DFT results

We ran rev-vdW-DF2 on an ordered monolayer of the carboxylic acid C9H18O2 (R-COOH → RCOO* + ½ H2, R = octyl) on bare Mo(110) substrate (4.09 molecules per nm², 2 per cell) (remark: this kind of calculation missed its lab check; such changes were mostly too negative; a carboxylate has bent over, and binds through its carbon too) and found that its work function difference (coated minus uncoated) is -0.81 eV. When an ordered monolayer of the thiol C12H26S (R-SH → RS* + H*, R = dodecyl, H* on a surface anion) on bare GaN(10-10) (2.43 molecules per nm², 2 per cell) is calculated with r2SCAN+rVV10 on rev-vdW-DF2 geometries (remark: this kind of calculation missed its lab check; such changes were mostly too negative), the surface-dipole contribution to the work function change on coating (vacuum-level step, no band bending) is -0.30 eV. We ran rev-vdW-DF2 on an ordered monolayer of the amine C6H7N (R-NH2 → RNH2*, R = phenyl) on bare Co(0001) substrate (4.76 molecules per nm², 2 per cell) (remark: this kind of calculation missed its lab check; such changes were mostly too negative) and found that its work function difference (coated minus uncoated) is -2.33 eV. We ran r2SCAN+rVV10 on rev-vdW-DF2 geometries on an ordered monolayer of the alcohol C12H26O (R-OH → RO* + ½ H2, R = dodecyl) on bare W(110) substrate (4.04 molecules per nm², 2 per cell) (remark: this kind of calculation missed its lab check; such changes were mostly too negative) and found that its work function difference (coated minus uncoated) is -2.44 eV. When an ordered monolayer of the thiol C7H8S (R-SH → RS* + H*, R = benzyl, H* on a surface anion) on pristine m-HfO₂(1̄11) (2.29 molecules per nm², 1 per cell) is calculated with r2SCAN+rVV10 on rev-vdW-DF2 geometries (remark: this kind of calculation missed its lab check; such changes were mostly too negative), the surface-dipole contribution to the work function change on coating (vacuum-level step, no band bending) is -0.55 eV. We ran rev-vdW-DF2 on an ordered monolayer of the carboxylic acid C11H5F17O2 (R-COOH → RCOO* + ½ H2, R = 1H,1H,2H,2H-perfluorodecyl) on clean TiN(100) (2.8 molecules per nm², 1 per cell) (remark: this kind of calculation missed its lab check; such changes were mostly too negative) and found that its work function difference (coated minus uncoated) is 0.86 eV. We ran rev-vdW-DF2 on an ordered monolayer of the alkene C12H7F17 (Si-H* + R-CH=CH2 → Si-CH2CH2R*, R = 1H,1H,2H,2H-perfluorodecyl) on H-passivated Si(100)-2×1 surface with H–Si–Si–H dimers (2.26 molecules per nm², 2 per cell) (remark: this kind of calculation missed its lab check; such changes were mostly too negative) and found that its surface-dipole contribution to the work function change on coating (vacuum-level step, no band bending) is -0.07 eV. We ran r2SCAN+rVV10 on rev-vdW-DF2 geometries on an ordered monolayer of the phosphonic acid C12H27O3P (R-PO(OH)2 → RPO3H* + ½ H2, R = dodecyl) on bare Cu(111) substrate (5.21 molecules per nm², 2 per cell) (remark: this kind of calculation missed its lab check; such changes were mostly too negative) and found that its work function difference (coated minus uncoated) is -1.12 eV. We ran rev-vdW-DF2 on an ordered monolayer of the amine C10H6F17N (R-NH2 → RNH2*, R = 1H,1H,2H,2H-perfluorodecyl) on bare anatase TiO2(101) (2.58 molecules per nm², 1 per cell) (remark: this kind of calculation missed its lab check; such changes were mostly too negative) and found that its surface-dipole contribution to the work function change on coating (vacuum-level step, no band bending) is -1.25 eV. When an ordered monolayer of the phosphonic acid C12H11O3P (R-PO(OH)2 → RPO3H* + H*, R = biphenyl-4-yl, H* on a surface anion) on clean Cu₂O(111) (3.23 molecules per nm², 1 per cell) is calculated with rev-vdW-DF2 (remark: this kind of calculation missed its lab check; such changes were mostly too negative; a non-stoichiometric surface may be more stable; includes a rearrangement of the surface), the surface-dipole contribution to the work function change on coating (vacuum-level step, no band bending) is -0.91 eV. We ran optB88-vdW on rev-vdW-DF2 geometries on an ordered monolayer of the phosphonic acid C12H24F3O3P (R-PO(OH)2 → RPO3H* + ½ H2, R = 12,12,12-trifluorododecyl) on bare Ru(0001) substrate (3.17 molecules per nm², 1 per cell) (remark: this kind of calculation missed its lab check; such changes were mostly too negative; noisy by about 0.05 eV) and found that its work function difference (coated minus uncoated) is -1.54 eV. When an ordered monolayer of the phosphonic acid C12H11O3P (R-PO(OH)2 → RPO3H* + H*, R = biphenyl-4-yl, H* on a surface anion) on pristine m-WO₃(001) (1.84 molecules per nm², 1 per cell) is calculated with optB88-vdW on rev-vdW-DF2 geometries (remark: this kind of calculation missed its lab check; such changes were mostly too negative; protons moved, so the layer isn't quite the equation's product), the surface-dipole contribution to the work function change on coating (vacuum-level step, no band bending) is -1.09 eV. When an ordered monolayer of the sulfonic acid C6H6O3S (R-SO3H → RSO3* + H*, R = phenyl, H* on a surface anion) on Al₂O₃(0001) (α phase, clean surface) (5.11 molecules per nm², 2 per cell) is calculated with r2SCAN+rVV10 on rev-vdW-DF2 geometries (remark: this kind of calculation missed its lab check; such changes were mostly too negative; includes a rearrangement of the surface), the surface-dipole contribution to the work function change on coating (vacuum-level step, no band bending) is -2.90 eV. When an ordered monolayer of the phosphonic acid C18H39O3P (R-PO(OH)2 → RPO3H* + H*, R = octadecyl, H* on a surface anion) on bare rutile SnO2(110) (4.66 molecules per nm², 2 per cell) is calculated with rev-vdW-DF2 (remark: this kind of calculation missed its lab check; sensitive to the slab's thickness; such changes were mostly too negative; not every molecule is bonded to the surface; protons moved, so the layer isn't quite the equation's product), the surface-dipole contribution to the work function change on coating (vacuum-level step, no band bending) is -2.10 eV. When an ordered monolayer of the silanetriol C12H28O3Si (O-H* + R-Si(OH)3 → O-Si(OH)2R* + H2O, R = dodecyl) on 4H-SiC(0001), with one OH on each top Si atom (3.49 molecules per nm², 2 per cell) is calculated with rev-vdW-DF2 (remark: this kind of calculation missed its lab check; on the hexagonally stacked one of this polytype's two terraces; such changes were mostly too negative; the silanes aren't cross-linked), the surface-dipole contribution to the work function change on coating (vacuum-level step, no band bending) is 0.99 eV. When an ordered monolayer of the aminosilane C15H35NSi (O-H* + R-SiMe2(NMe2) → O-SiMe2R* + HNMe2, R = undecyl) on hydroxylated (0001) surface of α-quartz SiO₂ (geminal silanols, 9.7 OH/nm²) (1.95 molecules per nm², 2 per cell) is calculated with optB88-vdW on rev-vdW-DF2 geometries (remark: this kind of calculation missed its lab check; such changes were mostly too negative), the surface-dipole contribution to the work function change on coating (vacuum-level step, no band bending) is -0.89 eV.